Computed values

glassy InGaZnO₄, O atom (of a hydroxyl; neighbours Ga at 1.90 Å (which has 4 O), In at 2.32 Å (6 O); H at 0.982 Å; 0.98 Å from the defect) at interstitial H (charge -1; as a hydroxyl; nearest metals Ga at 2.4 Å, Zn at 2.6 Å, In at 2.8 Å, Ga at 3.1 Å and Zn at 3.3 Å)
functional: HSE06 ΔSCF on r2SCAN geometries
remark: a learned potential made the glass; metals trap two of the electrons, and in HSE06 such forms are almost never as stable as charge +1; includes a lasting rearrangement of the glass; without the cell's charged background, about 0.2 eV higher per unit of positive charge
ΔEB(O 1s) with respect to the pristine-film O average: 1.32 eV

(101) face of alpha-cristobalite SiO₂ with 2.4 O-bound trimethylsilyl groups and 2.4 OH groups per square nanometre, O atom (in a molecule with no bond to the surface; bonded to H and C; donating an H bond to O) of intact adsorbed acetylacetone (enol), at a coverage of 0.61/nm²
functional: PBEsol ΔSCF on r2SCAN+rVV10 geometries
remark: not checked against measurements; one of several forms of this termination; at best metastable, as a reacted form is lower
core-level O 1s binding-energy shift (relative to O bonded to H and C in gaseous Hacac): -0.26 eV